First-principles data

Compound  Space group  Case  Functional  Remark  Result
(101) face of alpha-cristobalite SiO₂ carrying 4.9 hydroxyls per square nanometre as single silanols  -  surface O atom (bonded to Si, and to Al of the adsorbate; 0.3 Å below the adsorbate-free surface's top heavy atom) beside the adsorbed product of the step O-H* + AlCl3 → O-AlCl2* + HCl, coverage 0.61 per nm²  r2SCAN on r2SCAN+rVV10 geometries  the product may have lower forms  ground-state Bader charge of O -1.62 e; Bader atomic charge q(O) in the core-hole final state, hole charge counted -0.89 e
IGZO (InGaZnO₄)  P2/m  Mn at the Ga position, Ga and Zn ordered in rows, charge 0, spin 2, about Cs symmetry, nucleus: Zn with 4 O at 1.97 to 2.03 Å, 3.13 Å from the atom with the most spin, mean of 2 alike  r2SCAN on HSE06 geometries  -  eQV_zz/h (⁶⁷Zn) 8.75 MHz; local spin population from Voronoi analysis 0.003 electrons
amorphous HfO₂ film surface with an areal OH density of 6.7/nm²  -  HfCl4 adsorbed on a full inhibitor layer of methanesulfonic acid (bound by MeSO3H + OH* → CH3SO3* + H2O; 4.2 per nm²), less one molecule per cell,, 1.19 nm² cell  optB88-vdW//r2SCAN+rVV10  not checked against measurements; includes a rearrangement of the surface; one patch of a glass that a learned potential made; the reference layer relaxed to a lower form  molecular ΔE_ads (negative for binding) -1.21 eV
reaction Ti(CH₃)F₃* + H* → TiF₃* + CH₄* on Al-terminated Al₃Ti(110)  -  -  rev-vdW-DF2  -  dTS(Ti-C), breaking bond 2.25 angstrom; dTS(C-H), forming bond 1.51 angstrom; magnitude of the imaginary frequency at the transition state in the rigid-slab approximation 907 1/cm; net Bader charge of the adsorbate at the transition state -1.75 e; change in forward activation energy on including zero-point energy -0.02 eV
the reaction SiH3CH3* → SiH2CH3* + H* on Ru(0001)  -  -  harmonic transition-state theory on RPBE//rev-vdW-DF2  a bond is so stretched that an adsorbate may be little more than its pieces; it probably has a faster way to split; no saddle was found on the path; a reactant or product has no intact minimum  log10 of the site-normalized backward rate constant in s⁻¹ at unit coverages, 300 °C 3.7
Si(100)-(2×1) with every dimer capped by one OH and one H, the OH groups aligned on one side of the row  -  surface O atom (bonded to H and Si, and to Zr of the adsorbate; donating an H bond to N; level with the adsorbate-free surface's top heavy atom) beside intact adsorbed Zr(NMe2)4, coverage 0.85 per nm²  r2SCAN ΔSCF on r2SCAN+rVV10 geometries  its lab check passed, but had no case like this; at best metastable, as a reacted form is lower  O 1s XPS binding energy referred to the vacuum level of the surface before adsorption and calibrated to a single measured peak 536.43 eV
O_i in a-In-Ga-O (In:Ga = 3:1)  -  at a site where it rests at charge 0 as a peroxide ion, with O bonded to Ga at 2.07 Å, In at 2.25 Å, In at 2.61 Å, and O bonded to In at 2.05 Å, In at 2.19 Å  HSE06 (relaxed in HSE06)  a learned potential made the glass; not checked against measurements, and a related check on crystals missed; one site in one model  effective correlation energy U -0.33 eV
clean molybdenum (110) surface  -  MoO2Cl2 adsorbed on a full inhibitor layer of hexamethyldisilazane (bound by SiMe3(NHSiMe3) → SiC3H10N* + SiC3H9*; 1.3 per nm²), 1.54 nm² cell, gas at 10 Pa  transition-state theory on r2SCAN+rVV10  not checked against measurements; the adsorbed precursor is ionized, so this holds only at about one per cell; with estimated vibrations  log10(equilibrium coverage) of the molecularly adsorbed species at 400 °C, as a fraction of sites and with reactions neglected -8.8
gas-phase reaction [VMe4]2 → 2 VMe4  -  -  r2SCAN-D4//PBE0-D3(BJ)  not checked against measurements; a ground state's spin is unsure; the dimer is a loose pair  enthalpy change of dissociation at 298 K 5.1 kJ mol⁻¹